Computed values

compound	symmetry	method	energy above hull [meV/atom]	cohesive energy [eV/atom]	density [g/cm³]
rhombohedral Cs$_{4}$NpS$_{8}$Y$_{3}$	R$\bar{3}$m	r²SCAN+rVV10	5	4.97	4.61